Li2Sr2PAs in P-6m2
functional: DFT (PBEsol)
orientationally averaged effective hole mass (harmonic average): 0.261 mₑ
G_Hill: 37.33 GPa
modulus of elasticity (Hill average): 87.85 GPa
c11: 104.4 GPa
c12: 19.85 GPa

orthorhombic BaMgSe2 (barium magnesium selenide) in Cmcm
functional: DFT (LDA)
orientationally averaged effective hole mass (harmonic average): 0.478 mₑ

hexagonal LuHBrI in P63mc
functional: r²SCAN+rVV10
orientationally averaged effective hole mass (harmonic average): 0.853 mₑ

monoclinic Ca2SnPb3Te6 (calcium tin lead telluride) in C2
functional: DFT (PBEsol)
remark: doubtful: it relaxed to a cell whose proportions differ from the given one's by over 8%
orientationally averaged effective hole mass (harmonic average): 0.130 mₑ
G_Hill: 24.68 GPa
modulus of elasticity (Hill average): 62.29 GPa
maximum phonon frequency at Γ (simulation cell): 170.9 cm-1
alloy formation enthalpy from the Immm parent compounds CaPb2Te3 and CaSn2Te3: 0.863 meV per atom
νH: 0.262

trigonal K2SnH6 (potassium tin hydride) in P-3m1
functional: rMS-RPBEl
orientationally averaged effective hole mass (harmonic average): 1.009 mₑ

monoclinic Fr2Li3I4Br in C2/m
functional: DFT (r2SCAN)
orientationally averaged effective hole mass (harmonic average): 1.260 mₑ
maximum phonon frequency at Γ (simulation cell): 314.5 cm-1
alloy formation enthalpy from the C2/m parent compounds Fr2Li3I5 and Fr2Li3Br5: -7.055 meV per atom

YGa2AlAs4 in I-42m
functional: r²SCAN+SOC
remark: doubtful
orientationally averaged effective hole mass (harmonic average): 0.541 mₑ

tetragonal Al2BP2As in I-4m2
functional: MGGAC
orientationally averaged effective hole mass (harmonic average): 0.351 mₑ